First-principles data

Q: What does r2SCAN+U give for LaFe<sub>2</sub>AmO<sub>6</sub> (#31)?
A: The minimum iron–oxygen bond distance d<sub>min</sub> is 2.00 Å, the minimum americium–oxygen bond distance d<sub>min</sub> is 2.34 Å and the minimum lanthanum–oxygen bond distance d<sub>min</sub> is 2.42 Å.

Task: estimate the r2SCAN result for Sc<sub>2</sub>HfPd<sub>3</sub>Ge<sub>3</sub> (#38) (remark: metallic, and in good metals electrons carry most of the heat).
Answer: K/G 2.55, longitudinal speed of sound 4.97 km s⁻¹, shear sound velocity 2.52 km s⁻¹, average acoustic velocity 2.82 km s⁻¹, Debye temperature (Θ<sub>D</sub>) 327 K and κ<sub>L</sub>,min 0.84 W m⁻¹ K⁻¹

Task: estimate the r2SCAN+rVV10 result for KNa<sub>2</sub>AgBr<sub>4</sub> (#63).
Answer: energy separation between the two highest valence bands 0.00 eV

Q: What does r2SCAN give for YAgO (Cmce)?
A: The width of the hyperbolic region is 1.37 eV and the average imaginary part of the interband relative permittivity (800–2500 nm) is 3.0.

Q: What does r2SCAN+rVV10 give for PbCl3 (Pmmn)?
A: The interband part of Im ε(ω) at a photon energy of 3 eV is 0.10 and the interband part of Im ε(ω) at a photon energy of 5 eV is 3.8.

Q: What does r2SCAN give for La<sub>4</sub>GaSn<sub>3</sub> (#25)?
A: The 44 component of the elastic stiffness tensor in Voigt notation is 27.7 GPa, the 55 component of the elastic stiffness tensor in Voigt notation is 20.2 GPa and the 66 component of the elastic stiffness tensor in Voigt notation is 61.9 GPa.

Task: estimate the r2SCAN result for PbUO<sub>4</sub> (#15).
Answer: minimum uranium–oxygen bond distance d<sub>min</sub> 2.00 Å and minimum lead–oxygen bond distance d<sub>min</sub> 2.31 Å

Task: estimate the r2SCAN result for NbCrSi (#62).
Answer: DOS at the Fermi level 0.25 per eV per atom